First-principles data

## Cl_Si substitutional defect at the (131) twin boundary in C54-type TiSi2, occupying the Si site 1.1 Å away from the GB plane, solute areal density 1/(0.73 nm²), shortest axis a, longest axis c
r2SCAN meta-GGA results
remark: not checked against measurements
segregation energy relative to a substitutional site in bulk TiSi2 (negative = favorable segregation): -0.28 eV

## cerium-doped ZrO2 in the polar Pca2_1 phase, Ce on 6.25% of cation sites, (111) film, ε_xx = ε_yy = +1%, single SQS cell (Zr30Ce2O64)
r2SCAN meta-GGA results
remark: not checked against measurements
mean static dielectric constant at fixed strain: 28.5
ε_zz^S (static, z along the film normal): 28.0
average ion-clamped dielectric constant ε_∞: 5.16
static dielectric tensor component ε_11 at fixed strain, with 1 along the long axis a: 23.4
ε_22(0), electronic plus ionic, at fixed strain: 30.8
static k value along the polar c axis at fixed strain: 31.4

## wurtzite BeO (P63mc), Sb on Be's site, charge +1, no free-carrier scattering, 1e20 defects/cm³, 300 K, relaxation-time approximation
r²SCAN + T-matrix and Boltzmann transport results
remark: this method missed its lab check on dopants that give free carriers; the defect's scattering is probably a little low
phonon frequency at 50% cumulative lattice thermal conductivity: 11 THz
phonon mean free path at 50% cumulative thermal conductivity: 28 nm

## TiN(111) terminated by a full O overlayer where the next N plane would sit, with one H per three O, reaction O-H* + Ru(EtCp)(NC4H4) → O-Ru(NC4H4)* + EtCpH (Ru(EtCp)(NC4H4) = (ethylcyclopentadienyl)(pyrrolyl)ruthenium), 0.93 nm² supercell, gas pressure 10 Pa
transition-state theory on rev-vdW-DF2//r²SCAN+rVV10 results
remark: this method missed its lab check on sticking probabilities; the path was followed in a higher electronic state; with estimated vibrations
lg(k/s⁻¹) for the reaction starting from the adsorbed state, 250 °C: -9.7

## bixbyite In2O3 (Ia-3, #206), V_O, charge-neutral
r²SCAN + T-matrix and Boltzmann transport results
remark: this method missed its lab check; a lower structure may have been missed; this charge state may not be the stable one
lattice thermal conductivity at 300 K for a defect concentration of 1 × 10¹⁷ cm⁻³: 13.4 W/(m K)
phonon thermal conductivity at 300 K and a defect density of 1 × 10¹⁸ cm⁻³: 13.3 W/(m K)
lattice thermal conductivity at 300 K for a defect concentration of 1 × 10¹⁹ cm⁻³: 12.6 W/(m K)
300 K lattice thermal conductivity at a defect density of 1E20 cm-3: 9.68 W/(m K)
lattice thermal conductivity at 300 K for a defect concentration of 1 × 10²¹ cm⁻³: 5.49 W/(m K)

## FeB-type HfSi (Pnma, #62), r2SCAN-optimized geometry with lattice parameters b < c < a
LAK + Boltzmann transport with a constant mean free path results
remark: the same calculation in r2SCAN missed its lab check
ordinary R_H (B ∥ a, B → 0, 295 K): -9.01 ×10⁻¹⁰ m³/C
weak-field ordinary Hall coefficient at 295 K with the magnetic field along the b axis: -22.1 ×10⁻¹⁰ m³/C
weak-field ordinary Hall constant at 295 K for a c-axis field (positive if hole-like): -3.67 ×10⁻¹⁰ m³/C
direction-averaged initial slope dρ_H/dB of the ordinary Hall resistivity at 295 K (negative if electron-like): -11.6 ×10⁻¹⁰ m³/C

## anatase-type TiO2 containing 1 oxygen vacancy and 1 Ti-site Ba for every 8 formula units, relaxed to zero stress, lowest-energy configuration sampled
DFT-LDA results
remark: the same calculation in r2SCAN+rVV10 missed its lab check; the rutile cell is partly reconstructed; the anatase cell is probably only metastable; the anatase cell is partly reconstructed; these methods wrongly put other TiO2 phases below rutile
total energy with respect to the rutile phase: -95.5 meV per formula unit

## cyclo[C(C(CH)(CH3))CHCHC(CH2)CHCH]* on Ru(0001)
RPBE//rev-vdW-DF2 results
remark: the same calculation in rev-vdW-DF2 missed its lab check
formation energy referenced to gas-phase CH4 and H2: 10.91 eV

## p(2×2) asymmetric-dimer reconstruction of clean Si(100), surface Si atom (bonded to 3 Si, and to N of the adsorbate; 0.4 Å below the adsorbate-free surface's top heavy atom) beside reacted SiH3(NiPr2) (split into C6H16NSi (on Si) and H (on Si)), surface concentration Γ = 0.85 nm⁻²
r²SCAN+rVV10 results
remark: other products may be lower
smallest bond length d(Si–Si): 2.35 Å
longest Si–Si bond: 2.39 Å
Si(surface)-N(adsorbate) bond distance: 2.00 Å

## Σ19 (331)[1-10] symmetric tilt grain boundary in CsCl-type RuAl
PBEsol + Landauer transport results
remark: the same calculation in r2SCAN missed its lab check on pure metals' clean boundaries
resistance-area product: 1.02 fΩ m²
mean electron reflectivity: 58.4 %
Landauer conductance divided by cross-sectional area: 0.5707 ×10¹⁵ S/m²

## Ge4Se3S (P-1), interstitial Al, an ordered alloy, in the growth that favours it most, with chemical potentials relative to the elements of -2.25 eV for Al
r²SCAN+rVV10 with HSE06 band edges results
remark: a lower state may be missing; not checked against measurements
formation energy E_f of the defect with charge +3 for a Fermi level at the top of the valence band: 1.30 eV
formation energy E_f of the defect with charge +1 for a Fermi level at the top of the valence band: 2.09 eV
formation energy with the Fermi level at midgap: 2.82 eV

## In-Ga-Zn oxide (amorphous, 2:2:1 metal atomic ratio), O atom (bonded to 2 In and 1 Ga; 1.78 Å from the defect) at interstitial H (charge -1; as a hydroxyl; nearest metals In at 2.6 Å, In at 2.8 Å, In at 2.9 Å, Ga at 3.0 Å and In at 3.1 Å)
r2SCAN meta-GGA results
remark: such values missed their lab check; a learned potential made the glass; the structure isn't a minimum in HSE06; metals trap two of the electrons, and in HSE06 such forms are almost never as stable as charge +1; includes a lasting rearrangement of the glass
¹⁷O quadrupole coupling constant (C_Q): -3.98 MHz
asymmetry parameter η of the electric field gradient tensor: 0.54